Computed values

Task: estimate the a dielectric-dependent hybrid+SOC result for β-Al0.75Ga1.25O3/β-Al1.5Ga0.5O3 on β-Al1.5Ga0.5O3(001).
Answer: electron barrier from the first layer into the second 0.744 eV, calculated first layer's gap 6.11 eV and calculated second layer's gap 7.04 eV

Q: What does HSE06+SOC give for the junction between Cd$_{0.0625}$Mg$_{0.9375}$Se$_{0.9375}$Te$_{0.0625}$ and MgSe$_{0.9375}$Te$_{0.0625}$ on Hg$_{0.6875}$Zn$_{0.3125}$Se(001)?
A: The electron barrier from the first layer into the second is 0.122 eV, the hole barrier from the first layer into the second is -0.00279 eV, the calculated first layer's gap is 3.07 eV and the calculated second layer's gap is 3.19 eV.

Task: estimate the HSE06+SOC result for the junction between In$_{0.4375}$Ga$_{0.5625}$Sb and In$_{0.4375}$Al$_{0.5625}$Sb on GaSb(001).
Answer: electron barrier from the first layer into the second 0.556 eV, hole barrier from the first layer into the second 0.256 eV, calculated first layer's gap 0.326 eV and calculated second layer's gap 1.14 eV

Task: estimate the a dielectric-dependent hybrid+SOC result for the junction between AgNb$_{0.75}$Sb$_{0.25}$O$_{3}$ and Ca$_{0.5}$Pb$_{0.5}$SnO$_{3}$ on SrTiO$_{3}$(001) (remark: this method failed a lab check: barrier for electrons).
Answer: electron barrier from the first layer into the second 1.26 eV

Q: What does HSE06+SOC give for the junction between Si$_{0.125}$Ge$_{0.875}$ and In$_{0.1875}$Al$_{0.625}$Ga$_{0.1875}$As on Ge(110) (remark: this method failed a lab check: barrier for electrons)?
A: The electron barrier from the first layer into the second is 0.211 eV.

Task: estimate the a dielectric-dependent hybrid+SOC result for the junction between BaSnO$_{3}$ and SrZrO$_{3}$ on PbHfO$_{3}$(001) (remark: this method failed a lab check: barrier for electrons).
Answer: electron barrier from the first layer into the second 2.82 eV

Q: What does HSE06+SOC give for the junction between Al$_{0.3125}$Ga$_{0.6875}$As$_{0.75}$P$_{0.25}$ and In$_{0.25}$Ga$_{0.75}$As on GaAs(001)?
A: The electron barrier from the first layer into the second is -0.568 eV, the hole barrier from the first layer into the second is -0.362 eV, the calculated first layer's gap is 1.88 eV and the calculated second layer's gap is 0.950 eV.

Q: What does HSE06+SOC give for the junction between Al$_{0.5625}$Ga$_{0.4375}$As and In$_{0.125}$Al$_{0.75}$Ga$_{0.125}$As on GaAs(001)?
A: The electron barrier from the first layer into the second is -0.132 eV, the hole barrier from the first layer into the second is 0.0432 eV, the calculated first layer's gap is 1.96 eV and the calculated second layer's gap is 1.87 eV.

Task: estimate the a dielectric-dependent hybrid+SOC result for β-Ga2O3/β-Al0.25In0.5Ga1.25O3 on β-Al0.5In0.5GaO3(010).
Answer: electron barrier from the first layer into the second -0.180 eV, calculated first layer's gap 4.80 eV and calculated second layer's gap 4.56 eV

Task: estimate the HSE06+SOC result for the junction between Ge and Si$_{0.71875}$Ge$_{0.28125}$ on Ge(110).
Answer: electron barrier from the first layer into the second -0.285 eV, hole barrier from the first layer into the second 0.417 eV, calculated first layer's gap 0.716 eV and calculated second layer's gap 0.848 eV

Task: estimate the a dielectric-dependent hybrid+SOC result for YSc0.25In0.75O3/BaTiO3 on YSc0.25In0.75O3(001) (remark: this method failed a lab check: barrier for electrons).
Answer: electron barrier from the first layer into the second -1.94 eV

Task: estimate the HSE06+SOC result for Al0.3125Ga0.6875N/Al0.75Ga0.25N on GaN(0001).
Answer: electron barrier from the first layer into the second 0.557 eV, calculated first layer's gap 3.80 eV and calculated second layer's gap 4.54 eV

Task: estimate the HSE06+SOC result for the junction between In$_{0.5}$Ga$_{0.5}$P and In$_{0.375}$Al$_{0.5}$Ga$_{0.125}$As$_{0.875}$P$_{0.125}$ on GaAs(001).
Answer: electron barrier from the first layer into the second 0.0477 eV, hole barrier from the first layer into the second -0.266 eV, calculated first layer's gap 1.94 eV and calculated second layer's gap 1.72 eV

Task: estimate the HSE06+SOC result for the junction between Cd$_{0.3125}$Mg$_{0.6875}$Te and In$_{0.8125}$Al$_{0.1875}$Sb on Cd$_{0.3125}$Mg$_{0.6875}$Te(110) (remark: this method failed a lab check: barrier for electrons).
Answer: electron barrier from the first layer into the second -0.780 eV

Q: What does a dielectric-dependent hybrid+SOC give for the junction between β-Al$_{0.75}$In$_{0.5}$Ga$_{0.75}$O$_{3}$ and β-Ga$_{2}$O$_{3}$ on β-Ga$_{2}$O$_{3}$($\bar{2}$01)?
A: The electron barrier from the first layer into the second is -0.180 eV, the calculated first layer's gap is 4.97 eV and the calculated second layer's gap is 5.05 eV.

Task: estimate the HSE06+SOC result for the junction between Si$_{0.5625}$Ge$_{0.3125}$Sn$_{0.125}$ and Si$_{0.46875}$Ge$_{0.53125}$ on Ge(001).
Answer: electron barrier from the first layer into the second -0.0792 eV, hole barrier from the first layer into the second -0.00726 eV, calculated first layer's gap 0.767 eV and calculated second layer's gap 0.681 eV